crystal  symmetry  system  method  electron affinity [eV]
(010)-oriented In3 P2 Sb1 surface  Imm2  13.1 Å thick film  HSE  3.96
InTe  -  sheet  r²SCAN  3.82
1T-HfSe₂  -  free-standing 2D crystal, 4-layer stack  LDA  5.39
(112̄0)-oriented Ge1 Si3 surface  R3m  3.9 Å film with H-terminated surfaces  GGA-PBEsol  2.98
(111)-oriented vacancy-ordered double perovskite Cs₂ZrI₆ surface  -  6.7 Å thick film  WC  3.74
(100)-oriented Al1 Ca1 La1 O4 surface  I4mm  9.3 Å thick film  r²SCAN  1.37
Sc2O3  P-3m1  (0001) surface, 22.2 Å film  GGA-PBEsol  3.27
(112̄0)-oriented Al1 Ga1 N2 surface  P3m1  6.3 Å thick film  GGA-PBEsol  3.64